Simulation summary

Crystal & System & Theory & Remark & Result \\
\hline
monoclinic HfO₂ & zirconium-on-hafnium substitution complexed with the oxygen vacancy, charge +1, spin 1/2, on the O site with 3 Hf at a mean 2.08 Å, about C1 symmetry, nucleus: Zr with 6 O at 2.03 to 2.24 Å, part of the defect and with the most spin & PBEsol on HSE06 geometries & the isotropic part is numerically unsure by about 3 MHz; the isotropic part lacks core polarization & a_iso(⁹¹Zr) -91.2 MHz \\
amorphous In-Ga-Zn oxide (In:Ga:Zn = 3:2:1) & O atom (bonded to 3 In and 1 Ga at 1.86 to 2.32 Å), defect-free, quenched sample 6 & LAK on r2SCAN geometries & such values missed their lab check; a learned potential made the glass & electric quadrupole coupling constant C_Q of the O-17 nucleus -3.51 MHz \\
the reaction CH3OH* → CH2OH* + H* on Ru(0001) precovered with 1.3 dmbd per nm² & 1.59 nm² cell, dmbd: 2,3-dimethylbutadiene & harmonic transition-state theory on r2SCAN+rVV10//rev-vdW-DF2 & the same calculation in rev-vdW-DF2 missed its lab check on clean surfaces' barriers & log10 of the rate constant of the forward reaction in s⁻¹ at 200 °C 6.4; log10 of the rate constant of the forward reaction in s⁻¹ at 300 °C 7.3; log10 of the rate constant of the forward reaction in s⁻¹ at 400 °C 8.1; log10 kb (s⁻¹ per site, unit coverages) at 300 °C 5.1 \\
amorphous InGaZnO_x (In/Ga/Zn molar ratio 1/4/1) & O atom (neighbours Ga at 1.81 Å (which has 4 O), Zn at 1.93 Å (4 O), Ga at 2.02 Å (4 O); 2.62 Å from the defect) at interstitial H (charge -1; as H on metal; nearest metals Ga at 1.6 Å, Zn at 2.7 Å, Ga at 3.1 Å, Ga at 3.2 Å and Zn at 3.3 Å) & HSE06 on r2SCAN geometries & such values missed their lab check; a learned potential made the glass; usually not the lowest form at this charge & electric quadrupole coupling constant C_Q of the O-17 nucleus 4.43 MHz; asymmetry parameter η of the electric field gradient tensor 0.67 \\